First-principles data

Within HISS, an O vacancy with 2 N in place of 2 O beside it near the interface of Al2SiO5 on GaN(0001) (0.8 Å into the amorphous Al2SiO5 from interface 1, the Ga face, (0001), of GaN against Al2SiO5) (remark: one site in one model; a metastable level in HSE06; involves a charge at which two N have bonded as N2 or its anion; the defect moves or rebonds away from this site; includes a wider rearrangement of the stack; an unsure charge correction; its depth differs with its charge; the same calculation in HSE06 missed its lab check) is found to have a transition level above valence band of GaN (+2/+1) of 2.50 eV.